First-principles data

[RPBE//rev-vdW-DF2] I-transfer step from adsorbed SiH3I to the Mo(321) surface, SiH3I* → SiH3* + I* (remark: it probably has a faster way to split; no saddle, as the path falls straight to the products; a reactant or product has no intact minimum): energy of the proposed path's top relative to the gas-phase reactant = -1.29 eV